Calculations on the (101) surface of SrMgZn in P4/nmm (7.9 Å film) with GGA-PBEsol yield a γ_surf of 0.8 J/m2.
With GAM, we obtain for the (11-20) surface of Pd3Au2In2Sn in R3m (11.1 Å film) (remark: doubtful: the cells may differ in a second way, such as a distortion that only some of them made, so their differences needn't come from the stated change) a density of states N(E) averaged over approximately EF ± 0.2 eV of 0.365 states/eV per atom.
Calculations on a Mg atom occupying an Al lattice site (MgAl) in Ta₃AlC₂ in P6₃/mmc (1 in 8) with MACE-MPA-0 (machine-learned potential) yield a substitution energy E_sub of 1.4 eV.
With GGA-PBEsol, we obtain for a Mn atom occupying a Ni lattice site (MnNi) (site 1 of 4) in Fe₄Pt₃Ni₇ in P4/mmm (7.14% Mn) a cell length a of 2.599 Å, a lattice parameter c of 24.59 Å, an average distance from the impurity site to the 12 nearest atoms of 2.619 Å and an atomic volume change ΔΩ/Ω0 of 0.581 %.
Calculations on the (100) surface of BaAuSn3 in I4mm (10.0 Å film) with optB86b-vdW (remark: doubtful) yield a density of states N(E) averaged over approximately EF ± 0.2 eV of 0.309 states/eV per atom.
With HSE06, we obtain for the (101) surface of SrMg4 in I4/m (12.8 Å film) a density of states N(E) averaged over approximately EF ± 0.2 eV of 0.446 states/eV per atom.
Calculations on Sc₄HfAl₂(10-11) surface in R-3m (8.2 Å film) with SOGGA yield a computed band gap Eg of 0.0 eV.
With OFR2, we obtain for Ge₆Se₅S in Imm2 (remark: doubtful: it includes the strain energy of another functional's geometry) an energy of mixing ΔE_mix (reference states: GeS and GeSe, both in space group Amm2) of 3.328 meV/atom.
Calculations on Pd₃Ni in P6₃/mmc with PET-OMat-S (machine-learned potential) yield a mean atomic volume of 14 Å3/atom.
Calculations on a Zn atom occupying a Hf lattice site (ZnHf) (10-fold site) in Hf₃Te₂ in I4/mmm (1 in 15) with BEEF-vdW yield a density of states N(E) averaged over approximately EF ± 0.4 eV of 0.560 states/eV per atom.
With LDA, we obtain for a Ga atom occupying an Al lattice site (Ga_Al) (10-fold site) in ScV₄Al₈ in I4/mmm (1 in 16) (remark: doubtful: it includes the strain energy of another functional's geometry) a substitution energy E_sub of -0.1 eV.
Calculations on BaCrSeO6 in C2 with PBEsol+U yield a largest local magnetic moment (spin contribution) of 2.031 μB.
Calculations on ZrCuSn(11-20) surface in P6₃mc (4.4 Å film) with r²SCAN yield a computed band gap Eg of 0.0 eV.
With GGA-PBEsol, we obtain for S substituting for Cl in La3Ga4Cl in I4/mcm (1 in 4) a density of states N(E) averaged over approximately EF ± 0.4 eV of 0.397 states/eV per atom.
Calculations on CoPt₃Ni₂Cu₂Al₈ in I4mm with r²SCAN yield a ΔEf of -0.7 eV/atom.
Calculations on a Zn atom occupying a Cu lattice site (ZnCu) in Y₂AuCuSi₂ in P-6m2 (1 in 4) with r²SCAN yield a cell length a of 4.167 Å, a lattice parameter c of 7.950 Å, an average distance from the impurity site to the 3 nearest atoms of 2.444 Å and an atomic volume change ΔΩ/Ω0 of 0.768 %.